DFT results

Co1 Mn1 Si2 Y2 (space group No. 115) by r2SCAN (remark: metallic, and in good metals electrons carry most of the heat) -> B/G 1.37, longitudinal wave speed c_L 5.79 km s⁻¹, S-wave velocity V_S 3.52 km s⁻¹, mean acoustic wave velocity 3.89 km s⁻¹, Θ_D 439 K, minimum lattice contribution to the thermal conductivity 1.0 W m⁻¹ K⁻¹
In3 Ir1 La3 Si2 (space group No. 189) by r2SCAN (remark: metallic, and in good metals electrons carry most of the heat) -> B/G 1.58, longitudinal wave speed c_L 4.40 km s⁻¹, S-wave velocity V_S 2.58 km s⁻¹, mean acoustic wave velocity 2.86 km s⁻¹, Θ_D 295 K, minimum lattice contribution to the thermal conductivity 0.64 W m⁻¹ K⁻¹
Cu2 Te3 Ti1 (space group No. 12) by r2SCAN -> B/G 1.66, longitudinal wave speed c_L 3.56 km s⁻¹, S-wave velocity V_S 2.06 km s⁻¹, mean acoustic wave velocity 2.28 km s⁻¹, Θ_D 236 K, minimum lattice contribution to the thermal conductivity 0.52 W m⁻¹ K⁻¹
Sb (space group No. 51) by r2SCAN+rVV10 (remark: metallic, and in good metals electrons carry most of the heat) -> B/G 1.45, longitudinal wave speed c_L 3.01 km s⁻¹, S-wave velocity V_S 1.80 km s⁻¹, mean acoustic wave velocity 1.99 km s⁻¹, Θ_D 191 K, minimum lattice contribution to the thermal conductivity 0.38 W m⁻¹ K⁻¹ [expt.: Sb (R-3m): longitudinal speed of sound 3.14 km/s (298 K), transverse speed of sound 1800 m/s (295 K); Sb (rhombohedral, R-3m): Debye temperature 211 K (0 K)]